Simulation summary

SnAg3Pd6 [C2/m, #12], temperature: 300
functional: r2SCAN
share of the heat-carrying phonons' scattering that is by four-phonon collisions at 300 K by the Boltzmann equation in r2SCAN: 10.8 %
free path beyond which half of the heat is carried at 300 K by the Boltzmann equation in r2SCAN: 5.5 nm

Sn5Te6 [C2/m, #12], temperature: 300
functional: r2SCAN
share of the heat-carrying phonons' scattering that is by four-phonon collisions at 300 K by the Boltzmann equation in r2SCAN: 14.2 %
free path beyond which half of the heat is carried at 300 K by the Boltzmann equation in r2SCAN: 10.0 nm

KV3O7 [Pmmn], temperature: 300
functional: r2SCAN
share of the heat-carrying phonons' scattering that is by four-phonon collisions at 300 K by the Boltzmann equation in r2SCAN: 13.0 %
free path beyond which half of the heat is carried at 300 K by the Boltzmann equation in r2SCAN: 2.7 nm

AgY2Te [R-3m, #166], temperature: 300
functional: r2SCAN
share of the heat-carrying phonons' scattering that is by four-phonon collisions at 300 K by the Boltzmann equation in r2SCAN: 7.0 %
free path beyond which half of the heat is carried at 300 K by the Boltzmann equation in r2SCAN: 7.7 nm
rise in the lattice thermal conductivity in r2SCAN at 300 K with one isotope of each element: 0.35 %

Hg2PbO4 [Pbam, #55], temperature: 300
functional: r2SCAN
share of the heat-carrying phonons' scattering that is by four-phonon collisions at 300 K by the Boltzmann equation in r2SCAN: 11.6 %
free path beyond which half of the heat is carried at 300 K by the Boltzmann equation in r2SCAN: 3.2 nm

Sc2SiSe [I41/amd], temperature: 300
functional: r2SCAN
share of the heat-carrying phonons' scattering that is by four-phonon collisions at 300 K by the Boltzmann equation in r2SCAN: 9.4 %
free path beyond which half of the heat is carried at 300 K by the Boltzmann equation in r2SCAN: 34.5 nm

CuGeAsSe [Pmn21, #31], temperature: 300
functional: r2SCAN
share of the heat-carrying phonons' scattering that is by four-phonon collisions at 300 K by the Boltzmann equation in r2SCAN: 12.3 %
free path beyond which half of the heat is carried at 300 K by the Boltzmann equation in r2SCAN: 174.0 nm

CaGd2Te4 [C2/m], temperature: 300
functional: r²SCAN+rVV10
share of the heat-carrying phonons' scattering that is by four-phonon collisions at 300 K by the Boltzmann equation in r2SCAN: 7.0 %
free path beyond which half of the heat is carried at 300 K by the Boltzmann equation in r2SCAN: 35.2 nm